ωB97M-V//PBE0-D3(BJ) gives the gas-phase reaction SbH2(OEt) → SbH3 + MeCHO (remark: not checked against measurements) a molar enthalpy of reaction, Δ_rH_m, at 298 K of 63.5 kJ/mol, a reaction Gibbs energy, ΔrG, at T = 298 K and p = 1 bar of 16 kJ/mol, a reaction Gibbs energy, ΔrG, at T = 500 K and p = 1 bar of -16 kJ/mol and a reaction Gibbs energy, ΔrG, at T = 700 K and p = 1 bar of -48 kJ/mol.

CCSD(T)//ωB97X-D3(BJ) gives the gas-phase reaction between WF6 and atomic H yielding WF5 and HF by abstraction (remark: the same calculation in ωB97M-V missed its lab check on transition metals' reaction enthalpies; strong spin-orbit coupling is left out) a H(products) − H(reactants) at 298 K of -70.3 kJ/mol.